Calculated properties

Task: estimate the DFT (LDA) result for a (11-20)-oriented surface of Al3CuPt [P3m1] (8.5 Å thick layer).
Answer: N(E) within ~0.2 eV of EF 0.292 states/eV per atom

Task: estimate the DFT-PBE result for ordered LiBr0.5Cl0.5 [P4/mmm].
Answer: atomic volume 19.0 Å^3/atom

Q: What does PBE+D3(BJ) give for a two-dimensional crystal of ordered Mg0.5Zn0.5Cl2 [C2/m] (1 layer thick)?
A: The formation energy is -1.54 eV atom⁻¹.

Task: estimate the PBE+D3 result for ordered Cs0.5Rb0.5H [P4/mmm].
Answer: computed energy gap 2.13 eV

Q: What does DFT-PBE give for the (11-20) surface of MgZn2O3 [P3m1] (9.7 Å film)?
A: The ionization potential is 5.61 eV.

Q: What does DFT-PBEsol give for ordered Hf0.5Zr0.5As2 [Pmn2_1]?
A: The N(E) within ~0.4 eV of EF is 0.174 states/eV per atom.

Q: What does DFT (r2SCAN) give for a (010)-oriented surface of ordered Mg0.4Cd0.2Zn0.4Te [Imm2] (8.9 Å thick layer)?
A: The mean NN distance is 2.683 angstrom, the slab thickness between the outermost nuclei is 7.356 angstrom and the minimum interatomic distance is 2.596 angstrom.

As measured, Cs (Im-3m) has a bulk modulus of 2.03 GPa (bcc).
Task: estimate the DFT-PBE result for bcc Cs.
Answer: incompressibility 8 GPa